According to PBEsol on HSE06 geometries, an Al vacancy defect paired with a H interstitial defect (v_Al–Hᵢ) in wurtzite aluminum nitride (charge 0, spin 1, about Cs symmetry, nucleus: H with 1 N at 1.03 Å, part of the defect, 2.65 Å from the atom with the most spin) has an isotropic ¹H hyperfine coupling a of 0.02 MHz, an axial ¹H hyperfine coupling b (A∥ = a + 2b) of -0.61 MHz and a net spin on the atom (in its Voronoi cell) of 0.014 electrons.
At the HSE06 level, C on the Si site paired with a H interstitial defect (C_Si–Hᵢ) in quartz (silica) (P3₂21, trigonal) (charge 0, spin 1/2, about C1 symmetry, nucleus: H with 1 O at 0.96 Å, part of the defect, 2.52 Å from the atom with the most spin) (remark: this charge is never the stable one) shows an isotropic ¹H hyperfine coupling a of -0.15 MHz, an axial ¹H hyperfine coupling b (A∥ = a + 2b) of 2.68 MHz and a net spin on the atom (in its Voronoi cell) of 0.005 electrons.
According to DD-PBE0 on HSE06 geometries, a H interstitial defect (Hᵢ) in rutile titanium dioxide (charge 0, spin 1/2, about C1 symmetry, nucleus: H with 1 O at 0.98 Å and 1 Ti at 2.39 Å, part of the defect, 2.5 Å from the atom with the most spin) has an isotropic ¹H hyperfine coupling a of -0.02 MHz, an axial ¹H hyperfine coupling b (A∥ = a + 2b) of 3.10 MHz and a net spin on the atom (in its Voronoi cell) of 0.002 electrons.
At the PBEsol on HSE06 geometries level, a Zn vacancy defect paired with a H interstitial defect (v_Zn–Hᵢ) in IGZO (P2/m, monoclinic) (Ga and Zn ordered in rows, charge 0, spin 1/2, about C1 symmetry, nucleus: H with 1 O at 0.98 Å, part of the defect, 2.29 Å from the atom with the most spin) (remark: this charge is never the stable one) shows an isotropic ¹H hyperfine coupling a of -0.08 MHz, an axial ¹H hyperfine coupling b (A∥ = a + 2b) of 3.31 MHz and a net spin on the atom (in its Voronoi cell) of -0.002 electrons.
At the DD-PBE0 on HSE06 geometries level, Ti on the Si site paired with a H interstitial defect (Ti_Si–Hᵢ) in β-silicon nitride (charge -2, spin 1/2, about Cs symmetry, nucleus: H with 2 Si at 1.75 Å and 1 Ti at 1.78 Å, part of the defect, 1.78 Å from the atom with the most spin) shows an isotropic ¹H hyperfine coupling a of -15.6 MHz, an axial ¹H hyperfine coupling b (A∥ = a + 2b) of 11.0 MHz and a net spin on the atom (in its Voronoi cell) of 0.013 electrons.
According to r²SCAN on HSE06 geometries, a F interstitial defect paired with a H interstitial defect (Fᵢ–Hᵢ) in monoclinic hafnia (charge +1, spin 1/2, about C1 symmetry, nucleus: H with 1 O at 0.97 Å and 1 Hf at 2.41 Å, part of the defect, 4.39 Å from the atom with the most spin) has an isotropic ¹H hyperfine coupling a of 0.17 MHz, an axial ¹H hyperfine coupling b (A∥ = a + 2b) of 0.81 MHz and a net spin on the atom (in its Voronoi cell) of 0.000 electrons.
At the r²SCAN on HSE06 geometries level, interstitial H in zinc-blende SiGe (F-43m) (an ordered alloy, charge 0, spin 1/2, about C3v symmetry, nucleus: H with 1 Si at 1.58 Å, part of the defect, 4.33 Å from the atom with the most spin) (remark: this charge is never the stable one; probably depends on the cell's size; sensitive to the k-mesh; rough, as it's sensitive to the k-mesh) shows an isotropic ¹H hyperfine coupling a of 62.3 MHz and an axial ¹H hyperfine coupling b (A∥ = a + 2b) of -0.02 MHz.
At the PBEsol on HSE06 geometries level, C on O's site next to interstitial H in monoclinic ZrO2 (P21/c) (charge 0, spin 1/2, on the O site with 3 Zr at a mean 2.09 Å, about C1 symmetry, nucleus: H with 1 C at 1.10 Å and 1 Zr at 2.25 Å, part of the defect, 1.1 Å from the atom with the most spin) (remark: this charge is never the stable one) shows an isotropic ¹H hyperfine coupling a of -29.7 MHz, an axial ¹H hyperfine coupling b (A∥ = a + 2b) of -14.5 MHz and a net spin on the atom (in its Voronoi cell) of 0.060 electrons.
At the HSE06 level, Cl on the O site paired with a H interstitial defect (Cl_O–Hᵢ) in corundum (aluminum oxide) (charge +1, spin 1/2, about C1 symmetry, nucleus: H with 2 Al at 1.83 to 1.93 Å and 6 O at 2.00 to 2.09 Å, part of the defect and with the most spin) (remark: this charge is never the stable one) shows an isotropic ¹H hyperfine coupling a of 1395 MHz, an axial ¹H hyperfine coupling b (A∥ = a + 2b) of 9.58 MHz, a net spin on the atom (in its Voronoi cell) of 0.644 electrons, a net s spin on the atom (in its PAW sphere) of 0.362 electrons and a net p spin on the atom (in its PAW sphere) of 0.002 electrons.
According to r²SCAN on HSE06 geometries, a Mg vacancy defect paired with a H interstitial defect (v_Mg–Hᵢ) in magnesium oxide (Fm3̄m, cubic) (charge 0, spin 1/2, about C4v symmetry, nucleus: H with 1 O at 0.98 Å, part of the defect, 3.13 Å from the atom with the most spin) (remark: HSE06, which gave the structure, may spread the hole too far) has an isotropic ¹H hyperfine coupling a of -0.02 MHz, an axial ¹H hyperfine coupling b (A∥ = a + 2b) of 1.55 MHz and a net spin on the atom (in its Voronoi cell) of -0.001 electrons.
According to DD-PBE0 on HSE06 geometries, Cl on the C site paired with a H interstitial defect (Cl_C–Hᵢ) in 4H-silicon carbide (4H polytype, charge -1, spin 1/2, on the hexagonal site of C, about C1 symmetry, nucleus: H with 1 Si at 1.49 Å, part of the defect, 5.26 Å from the atom with the most spin) has an isotropic ¹H hyperfine coupling a of -0.22 MHz, an axial ¹H hyperfine coupling b (A∥ = a + 2b) of 0.26 MHz and a net spin on the atom (in its Voronoi cell) of 0.000 electrons.
According to HSE06, Al on Si's site next to interstitial H in Si2N2O (Cmc21) (charge +1, spin 1/2, about C1 symmetry, nucleus: H with 1 N at 1.03 Å, part of the defect, 3.11 Å from the atom with the most spin) has an isotropic ¹H hyperfine coupling a of -0.33 MHz, an axial ¹H hyperfine coupling b (A∥ = a + 2b) of 1.80 MHz and a net spin on the atom (in its Voronoi cell) of 0.000 electrons.
At the HSE06 level, a H interstitial defect paired with an O self-interstitial (Hᵢ–Oᵢ) in ordered Hf₀.₅Zr₀.₅O₂ (Pc, monoclinic) (polar orthorhombic phase, Hf and Zr in alternate (001) planes, charge 0, spin 1/2, about C1 symmetry, nucleus: H with 1 O at 0.99 Å and 1 Zr at 2.27 Å, part of the defect, 3.2 Å from the atom with the most spin) (remark: this charge is never the stable one) shows an isotropic ¹H hyperfine coupling a of 3.62 MHz, an axial ¹H hyperfine coupling b (A∥ = a + 2b) of 2.25 MHz, a net spin on the atom (in its Voronoi cell) of 0.002 electrons and a net s spin on the atom (in its PAW sphere) of 0.001 electrons.
At the HSE06 level, substitutional Zn paired with a H interstitial defect (Zn_Si–Hᵢ) in diamond cubic silicon (Fd3̄m, cubic) (charge 0, spin 1/2, about C1 symmetry, nucleus: H with 1 Si at 1.48 Å and 1 Zn at 1.75 Å, part of the defect, 3.23 Å from the atom with the most spin) (remark: probably depends on the cell's size) shows an isotropic ¹H hyperfine coupling a of -0.93 MHz, an axial ¹H hyperfine coupling b (A∥ = a + 2b) of -1.14 MHz and a net spin on the atom (in its Voronoi cell) of 0.012 electrons.
According to DD-PBE0 on HSE06 geometries, a single vacancy paired with a H interstitial defect (v_C–Hᵢ) in diamond (carbon) (charge -1, spin 1, about C3v symmetry, nucleus: H with 1 C at 1.07 Å, part of the defect, 1.95 Å from the atom with the most spin) has an isotropic ¹H hyperfine coupling a of 0.48 MHz, an axial ¹H hyperfine coupling b (A∥ = a + 2b) of -0.55 MHz and a net spin on the atom (in its Voronoi cell) of 0.093 electrons.
At the r²SCAN on HSE06 geometries level, a H interstitial defect paired with an O self-interstitial (Hᵢ–Oᵢ) in hexagonal lanthana (charge 0, spin 1/2, about Cs symmetry, nucleus: H with 1 O at 1.00 Å and 3 La at 2.70 to 2.81 Å, part of the defect, 3.08 Å from the atom with the most spin) (remark: this charge is never the stable one) shows an isotropic ¹H hyperfine coupling a of -7.87 MHz, an axial ¹H hyperfine coupling b (A∥ = a + 2b) of 14.0 MHz and a net spin on the atom (in its Voronoi cell) of 0.013 electrons.